Calculated properties

crystal  symmetry  theory  result
Ga5P4As  R3m  r²SCAN  effective mass of electrons 0.31 m0
MgZr$_{3}$Cu$_{2}$NiAl$_{2}$  Amm2  r²SCAN  electronic density of states near the Fermi level (within about 0.2 eV) 0.602 states/eV per atom